According to GGA-PBEsol, Li2 Nb1 S6 V1 (R3̄) has a V/N of 17.2 A^3/atom.
According to r²SCAN, RbVCl3 (P63/mmc) (+2.25% biaxial strain in the (0001) plane) has a lowest zone-centre optic mode frequency (negative when imaginary) of 21.95 cm-1.
At the MACE-MPA-0 (machine-learned potential) level, Cd2 Hg1 S2 Se1 (P3m1) shows a formation enthalpy of -0.48 eV/atom.
At the PET-MAD-S 1.6+D3(BJ) (machine-learned potential) level, SeS2 (C2) (-2% biaxial strain in the (010) plane) (remark: doubtful: it relaxed to a cell whose proportions differ from the given one's by over 8%) shows a strain energy E_s of 2.790 meV per atom and a ⟨σ_∥⟩ (tension positive) of -0.932 GPa.
According to GGA-PBE, osmium (P6₃/mmc) (under biaxial strain of +3% in the (112̄0) plane) has an average DOS within approximately ±0.2 eV of the Fermi level of 0.668 states/eV per atom, a Fermi velocity averaged over the Fermi surface of 7.255 10⁵ m/s, a strain energy E_s of 65.02 meV per atom and a ⟨σ_∥⟩ (tension positive) of 22.96 GPa.
According to GGA-PBE, O12 Ta5 (C2) (remark: without LO-TO splitting) has a highest-frequency Γ mode without LO–TO splitting of 878 cm-1.
According to GGA-PBE, Bi2MnFeO6 (P4/mmm) (at 8 GPa) has an a of 3.804 Å, a length of lattice vector c of 7.695 Å, a density of 9.314 g cm⁻³, an average nearest-neighbor distance of 2.059 Å, a min. Mn–1NN distance of 1.902 Å and a largest Mn–ligand distance in the first coordination shell of 1.904 Å.
At the r²SCAN level, Cd3 S2 Se1 (P3m1) (remark: doubtful: it includes the strain energy of another functional's geometry) shows a formation enthalpy of -0.79 eV/atom.
At the GGA-PBEsol level, O4 Ti1 V1 (Cmmm) (under biaxial strain of +0.8% in the (100) plane) shows an average DOS within approximately ±0.2 eV of the Fermi level of 0.476 states/eV per atom, a spin polarisation in the vicinity of the Fermi level of 98.30 %, a maximum site-projected spin moment of 0.743 Bohr magnetons, a strain energy E_s of 2.303 meV per atom and a ⟨σ_∥⟩ (tension positive) of 4.622 GPa.
According to PBE+D4, trigonal tellurium (under biaxial strain of -1% in the (0001) plane) has a lowest zone-centre optic mode frequency (negative when imaginary) of 80.12 cm-1.
At the revPBE level, In2Ga2PSb3 (R3m) shows a V/N of 31.7 A^3/atom.
At the RPBE level, AgInSn (Cm) (-2% biaxial strain in the (010) plane) (remark: doubtful) shows a Fermi velocity averaged over the Fermi surface of 10.40 10⁵ m/s.
According to MACE-MPA-0 (machine-learned potential), Al2 Th1 (P6/mmm) (uniaxial [0001] strain of +2.4%) has a lowest zone-centre optic mode frequency (negative when imaginary) of 137.2 cm-1.
At the PET-OMat-S (machine-learned potential) level, sinoite (disilicon dinitride oxide) (under biaxial strain of -1% in the (010) plane) (remark: without LO-TO splitting) shows a highest-frequency Γ mode without LO–TO splitting of 1064 cm-1.
At the GGA-PBE level, Br1 Cl1 Ti1 (Imma) shows a maximum site-projected spin moment of 1.637 Bohr magnetons and an energy relative to the P4/nmm ordering of -2.024 meV per atom.
According to r2SCAN+rVV10, cubic strontium titanium trioxide (Pm3̄m) (uniaxial [110] strain of +1.6%) has a strain energy E_s of 2.698 meV per atom and a uniaxial stress (tension positive) of 4.763 GPa.